DFT results

Formula & Symmetry & Case & Method & Remark & Result \\
\hline
Al2As3Ga2InSb2 & Cm, No. 8 & - & HSE06@PBE & - & computed band gap E_g 0.83 eV \\
C3Si13 & Pm, No. 6 & neutral interstitial Cu, silicon-rich, 32 atoms/cell & LDA & doubtful: it includes the strain energy of another functional's geometry & defect formation enthalpy ΔH_f 0.31 eV \\
FeCoGaAl & P4mm & Cd substituting for Ga, 1 in 8 & PBE & - & lattice parameter along the a axis 2.889 angstrom; lattice constant c 5.788 angstrom; doped-site bond distance d_avg, averaged over the 8 nearest neighbours 2.578 angstrom; volume change per atom 1.851 % \\
HfS3TeZr & P3m1, No. 156 & - & PBE+D3(BJ) & - & near-Fermi-level density of states (DOS, window half-width ≈ 0.4 eV) 0.212 states/eV per atom; G_Hill 23.85 GPa; isotropic Young's modulus in the Voigt–Reuss–Hill (VRH) scheme 58.36 GPa; single-crystal elastic constant C11 105.8 GPa; single-crystal elastic constant C12 20.95 GPa; single-crystal elastic constant C13 11.20 GPa \\
C2CoNiO6 & R-3, No. 148 & - & PBE & - & lattice parameter along the a axis 4.662 angstrom; lattice constant c 14.95 angstrom \\
rhombohedral AlBiO3 & R3c, No. 161 & - & PBE & - & enthalpy of formation -2.05 eV/atom \\
LaB4C2 & Amm2 & Zr substituting for La, 1 in 4 & PBE & - & lattice parameter along the a axis 3.924 angstrom; lattice parameter b 5.975 angstrom; lattice constant c 5.703 angstrom; doped-site bond distance d_avg, averaged over the 24 nearest neighbours 3.010 angstrom; volume change per atom -1.051 % \\
SrLa & P-6m2 & - & PET-MAD-S 1.6 (machine-learned potential) & - & enthalpy of formation 0.13 eV/atom \\
CsO & Immm, No. 71 & Cl atom occupying an O lattice site, substitution level 1/16 & r2SCAN & - & substitutional energy -0.39 eV \\
MoSe4Ti & P-6m2, No. 187 & - & r2SCAN+rVV10 & - & near-Fermi-level density of states (DOS, window half-width ≈ 0.4 eV) 0.220 states/eV per atom \\
Ga2InO6Sc & P-3m1, No. 164 & - & PBE & doubtful: it includes the strain energy of another functional's geometry & enthalpy of formation -2.16 eV/atom \\
Mo2S5Se3Ta2 & Pm, No. 6 & - & PBE+D3(BJ) & doubtful & near-Fermi-level density of states (DOS, window half-width ≈ 0.4 eV) 0.457 states/eV per atom \\